Simulation summary

With r²SCAN ΔSCF on r²SCAN+rVV10 geometries, we obtain for a surface Ti atom (bonded to 5 O, and to Cl of the adsorbate; 1.3 Å below the adsorbate-free surface's top heavy atom; one of 2 alike) beside the adsorbed product of the step Si2Cl6 → SiCl3* + SiCl3* (SiCl3 = trichlorosilyl) on pristine rutile TiO$_2$(110) (coverage 0.87 × 10¹⁴ cm⁻²) (remark: its lab check passed, but had no case like this; the product may have lower forms; less sure, as electrons probably drifted into a level that the hole pulls down; less sure for a transition metal in a compound) a titanium 2p3/2 core-electron binding energy shift (ΔCEBE) from the same level in the substrate of -0.15 eV and a final-state (screening) contribution to the Ti 2p3/2 binding energy shift from the substrate line of -0.25 eV. Calculations on a surface Ti atom (bonded to 5 N, and to F of the adsorbate; 0.1 Å below the adsorbate-free surface's top heavy atom; one of 4 alike) beside the adsorbed product of the step WF5* → WF4* + F* (earlier: WF6 dissociates at its bond to F) on clean TiN(100) (coverage 0.86 × 10¹⁴ cm⁻²) with PBEsol ΔSCF on r²SCAN+rVV10 geometries (remark: its lab check passed, but had no case like this; the product may have lower forms) yield a titanium 2p3/2 core-electron binding energy shift (ΔCEBE) from the same level in the substrate of 0.16 eV. Calculations on a surface Ti atom (bonded to 8 Si, and to Cl and Al of the adsorbate; 0.1 Å above the adsorbate-free surface's top heavy atom) beside reacted AlMeCl2 (inserted into a surface bond) on bare C54-phase TiSi$_2$(001) (coverage 0.64 × 10¹⁴ cm⁻²) with RPBE ΔSCF on r²SCAN+rVV10 geometries (remark: its lab check passed, but had no case like this; the thin slab distorts; the surface is metastable, as it has a lower form; other products may be lower) yield a titanium 2p3/2 core-electron binding energy shift (ΔCEBE) from the same level in the substrate of 0.74 eV.